Calculated properties

tetragonal anhydrous calcium sulfate [I4_1/amd]; DFT (r2SCAN); second-order elastic constant C11: 150 GPa; second-order elastic constant C12: 13.9 GPa; second-order elastic constant C13: 52.3 GPa; second-order elastic constant C33: 228 GPa; second-order elastic constant C44: 45.5 GPa; second-order elastic constant C66: 6.9 GPa